Computed values

w-aluminum nitride, point defect Ba_Al, net charge -1 e | r2SCAN + T-matrix (remark: not checked against measurements; the defect's scattering is probably a little low; a charged defect's resonance can depend on the cell's size) | lowest resonant phonon-scattering frequency, sharp or broad, from the scattering phase shifts: 2.6 THz